DFT results

When P on Ga's site in ZnInGaO4 [R3m] (ordered model, charge +2, no free-carrier scattering, 1e20 defects/cm³) is calculated with PBEsol (partly with r²SCAN force constants) + T-matrix and Boltzmann transport (remark: the same calculation in r2SCAN missed its lab check on dopants that give free carriers; the real, disordered material conducts heat much less well), the mean phonon-defect scattering rate at 0.5 THz (mass perturbation only) is 0.0019 ns⁻¹, the mean phonon-defect scattering rate at 1 THz (mass perturbation only) is 0.028 ns⁻¹, the mean phonon-defect scattering rate at 1.5 THz (mass perturbation only) is 0.14 ns⁻¹, the mean phonon-defect scattering rate at 2 THz (mass perturbation only) is 0.40 ns⁻¹, the mean phonon-defect scattering rate at 3 THz (mass perturbation only) is 0.91 ns⁻¹ and the mean phonon-defect scattering rate at 4 THz (mass perturbation only) is 3.7 ns⁻¹.
When Ge on C's site in 3C-SiC [F-43m] (neutral, 1e20 defects/cm³) is calculated with HSE06 (partly with r²SCAN force constants) + T-matrix and Boltzmann transport (remark: the same calculation in r2SCAN missed its lab check), the mean phonon-defect scattering rate at 2 THz (mass perturbation only) is 0.35 ns⁻¹, the mean phonon-defect scattering rate at 3 THz (mass perturbation only) is 2.3 ns⁻¹, the mean phonon-defect scattering rate at 4 THz (mass perturbation only) is 11 ns⁻¹, the mean phonon-defect scattering rate at 6 THz (mass perturbation only) is 180 ns⁻¹, the mean phonon-defect scattering rate at 8 THz (mass perturbation only) is 120 ns⁻¹ and the mean phonon-defect scattering rate at 12 THz (mass perturbation only) is 57 ns⁻¹.
When the point defect Mg_Ga in β-Ga2O3 [#12] (octahedral Ga site, -1 charge state, free-carrier scattering neglected, defect concentration 1×10²⁰ cm⁻³) is calculated with r²SCAN + T-matrix and Boltzmann transport (remark: this method missed its lab check on dopants that give free carriers), the mean phonon-defect scattering rate at 1.5 THz (mass perturbation only) is 0.16 ns⁻¹, the mean phonon-defect scattering rate at 2 THz (mass perturbation only) is 0.56 ns⁻¹, the mean phonon-defect scattering rate at 3 THz (mass perturbation only) is 2.3 ns⁻¹, the mean phonon-defect scattering rate at 4 THz (mass perturbation only) is 11 ns⁻¹ and the mean phonon-defect scattering rate at 6 THz (mass perturbation only) is 41 ns⁻¹.
When Cd on Zn's site in wurtzite ZnO [P63mc] (neutral, 1e20 defects/cm³) is calculated with HSE06 (partly with r²SCAN force constants) + T-matrix and Boltzmann transport (remark: the same calculation in r2SCAN missed its lab check; the longest shear waves are probably too slow), the mean phonon-defect scattering rate at 0.5 THz (mass perturbation only) is 0.0058 ns⁻¹ and the mean phonon-defect scattering rate at 1 THz (mass perturbation only) is 0.096 ns⁻¹.
We ran PBEsol (partly with r²SCAN force constants) + T-matrix and Boltzmann transport on the point defect P_N in wurtzite AlN [#186] (defect conc. 1E20/cm³, charge 0) (remark: the same calculation in r2SCAN missed its lab check) and found that its mean phonon-defect scattering rate at 2 THz (mass perturbation only) is 0.054 ns⁻¹, its mean phonon-defect scattering rate at 3 THz (mass perturbation only) is 0.30 ns⁻¹, its mean phonon-defect scattering rate at 4 THz (mass perturbation only) is 1.1 ns⁻¹, its mean phonon-defect scattering rate at 6 THz (mass perturbation only) is 9.8 ns⁻¹, its mean phonon-defect scattering rate at 8 THz (mass perturbation only) is 17 ns⁻¹ and its mean phonon-defect scattering rate at 12 THz (mass perturbation only) is 13 ns⁻¹.
When the point defect P_Al in α-Al2O3 [#167] (defect charge -2, P in a relaxed off-site position, scattering by free carriers excluded, 1e20 defects per cm³) is calculated with PBEsol (partly with r²SCAN force constants) + T-matrix and Boltzmann transport (remark: the same calculation in r2SCAN missed its lab check on dopants that give free carriers), the mean phonon-defect scattering rate at 2 THz (mass perturbation only) is 0.0018 ns⁻¹, the mean phonon-defect scattering rate at 3 THz (mass perturbation only) is 0.010 ns⁻¹, the mean phonon-defect scattering rate at 4 THz (mass perturbation only) is 0.037 ns⁻¹, the mean phonon-defect scattering rate at 6 THz (mass perturbation only) is 0.35 ns⁻¹, the mean phonon-defect scattering rate at 8 THz (mass perturbation only) is 2.0 ns⁻¹ and the mean phonon-defect scattering rate at 12 THz (mass perturbation only) is 2.6 ns⁻¹.
We ran PBEsol (partly with r²SCAN force constants) + T-matrix and Boltzmann transport on the point defect Ru_B in c-BN (defects of charge +1 at 1 × 10²⁰ cm⁻³, no scattering by free electrons or holes) (remark: the same calculation in r2SCAN missed its lab check on dopants that give free carriers; from a small supercell, whose images affect the defect strongly) and found that its mean phonon-defect scattering rate at 3 THz (mass perturbation only) is 1.8 ns⁻¹, its mean phonon-defect scattering rate at 4 THz (mass perturbation only) is 8.3 ns⁻¹, its mean phonon-defect scattering rate at 6 THz (mass perturbation only) is 240 ns⁻¹, its mean phonon-defect scattering rate at 8 THz (mass perturbation only) is 400 ns⁻¹, its mean phonon-defect scattering rate at 12 THz (mass perturbation only) is 72 ns⁻¹ and its mean phonon-defect scattering rate at 16 THz (mass perturbation only) is 62 ns⁻¹.
We ran HSE06 (partly with r²SCAN force constants) + T-matrix and Boltzmann transport on the point defect C_P in zincblende InP [#216] (defects of charge -1 at 1 × 10²⁰ cm⁻³, no scattering by free electrons or holes) (remark: the same calculation in r2SCAN missed its lab check on dopants that give free carriers) and found that its mean phonon-defect scattering rate at 0.5 THz (mass perturbation only) is 0.0012 ns⁻¹, its mean phonon-defect scattering rate at 1 THz (mass perturbation only) is 0.023 ns⁻¹, its mean phonon-defect scattering rate at 1.5 THz (mass perturbation only) is 0.17 ns⁻¹, its mean phonon-defect scattering rate at 2 THz (mass perturbation only) is 0.93 ns⁻¹ and its mean phonon-defect scattering rate at 3 THz (mass perturbation only) is 0.89 ns⁻¹.